When a Va(In)⁰ center (12-fold site) in IrIn3 (space group Cmcm) (supercell size: 24 atoms) is calculated with HSE, the density of states N(E) averaged over approximately EF ± 0.4 eV is 0.341 states/eV per atom.

When the (0001) surface plane of TaRh3 (space group R-3m) (17.7 Å thick film) is calculated with GGA-PBEsol, the work function Φ is 5.04 eV.

We ran r²SCAN on a Sn(Al) center in Rh6Al2B (space group Fm-3m) (substituted fraction x = 1/8) and found that its density of states N(E) averaged over approximately EF ± 0.4 eV is 0.688 states/eV per atom.

We ran HSE on the (10-10) surface plane of Ta2CoAl3 (space group P63/mmc) (4.4 Å thick film) (remark: doubtful: it includes the strain energy of another functional's geometry) and found that its surface energy γ is 2.16 J/m².

We ran TASK on FrAlGe (space group P4/nmm) and found that its density of states N(E) averaged over approximately EF ± 0.2 eV is 0.066 states/eV per atom.

We ran PBEsol+D3 on the (1 0 0) surface plane of Ca2ZnNAs (space group P21/m) (19.0 Å thick film) (remark: doubtful: it includes the strain energy of another functional's geometry) and found that its surface energy γ is 1.08 J/m².

We ran GGA-PBEsol on ordered Ba0.5Sr0.5TiO3 (space group P4mm) and found that its me* is 0.57 m_e.

When LiZrAu4 (space group F-43m) is calculated with r²SCAN, the E_form is -0.24 eV/atom.